Simulation summary

Crystal; Case; Method; Remark; min. Al-O bond distance [Å]; d_max(Al–O) [Å]; d(Al–C_ads) [Å]
bare alpha-Al2O3 (0001); "surface Al atom (bonded to 3 O, and to C of the adsorbate; 0.5 Å above the adsorbate-free surface's top heavy atom) beside reacted ZnEt2 (split into C2H5Zn (on O) and C2H5 (on Al)), 0.73 nm⁻² coverage"; r2SCAN+rVV10; other products may be lower; 1.74; 1.83; 1.97